Simulation summary

With PBEsol, we obtain for the band of the Si-H stretch of SiH bonded to Ge and two Si (one mode per cell) at the reacting site after the step Si2H6(g) → Si2H5* + H* (at the two atoms of one dimer (bare Si and bare Ge)) on H/Si(001)-(2×1) (fully covered apart from the reacting sites) (lateral cell size 2.4 nm²) (remark: not checked against measurements; the product may have lower forms) an infrared intensity per cell for polarization perpendicular to the surface of 9.2 km/mol.